Computed values

(CH3)3CNH2 adsorbed on Rh(111) with an Cl precoverage of 6.0 nm⁻² (A = 1.01 nm²) was studied in rev-vdW-DF2, where its shortest N-Rh distance (adsorbate N, surface Rh) equals 2.21 Å, its max. C-C bond length (adsorbate) equals 1.54 Å and its r(C–N) within the adsorbate equals 1.52 Å.